Simulation summary

| Compound | System | Functional | Remark | Electronic energy of the singlet relative to the triplet [eV] |
|---|---|---|---|---|
| gaseous NiHBr | name: bromohydridonickel | r2SCAN-D4//ωB97X-D3(BJ) | the singlet is spin-contaminated, so the true gap may differ much | 0.44 |